{"compound": "CrAu2O2", "space_group": "P-3m1, no. 164", "method": "r²SCAN+rVV10", "remark": "doubtful", "average DOS within approximately ±0.2 eV of the Fermi level [states/eV per atom]": 0.363}
{"compound": "Cu2AgAsTe4", "space_group": "I-42m, no. 121", "method": "HSE06", "formation energy [eV per atom]": -0.12}
{"compound": "Al3BN2P2", "space_group": "P-4m2, no. 115", "system": "under biaxial strain of +2.4% in the (001) plane, other dimensions fixed", "method": "LDA", "ΔE vs. the undeformed cell [meV per atom]": 15.22, "half-trace of the in-plane stress tensor (compression negative) [GPa]": 7.738}
{"compound": "In7P3As3Sb", "space_group": "R3m, no. 160", "method": "PET-MAD-S 1.6 (machine-learned potential)", "Voigt–Reuss–Hill shear modulus [GPa]": 25.37, "VRH-averaged elastic modulus E [GPa]": 66.27, "elastic modulus C11 [GPa]": 95.89, "elastic modulus C12 [GPa]": 40.15, "elastic modulus C13 [GPa]": 33.84, "elastic modulus C33 [GPa]": 106.0}